Computed values

Q: What does r2SCAN+rVV10 give for a Cl atom (in Cl3Zr; bonded to Zr; one of 3 alike) of reacted ZrCl4 (split into Cl3HOZr (with OH from the slab, on O) and Cl (on Ge)) on (2×1)-reconstructed Ge(100) surface with one Ge–OH and one Ge–H per dimer, all Ge–OH on the same side of the row (surface coverage 0.78 nm⁻²) (remark: other products may be lower)?
A: The interatomic distance between bonded Cl and Zr atoms is 2.38 angstrom and the perpendicular height above the outermost heavy atom of the adsorbate-free substrate is 2.9 angstrom.